DFT results

Q: What does r2SCAN meta-GGA give for YNiSn$_2$ in Pnma?
A: The average volume of yttrium atoms by Bader partitioning is 16.5 Å³, the average volume of nickel atoms by Bader partitioning is 16.9 Å³ and the average volume of tin atoms by Bader partitioning is 26.6 Å³.

Task: estimate the r2SCAN+rVV10 result for Sr3PtP2 in Pnma.
Answer: average volume of strontium atoms by Bader partitioning 20.4 Å³, average volume of platinum atoms by Bader partitioning 27.3 Å³ and average volume of phosphorus atoms by Bader partitioning 33.8 Å³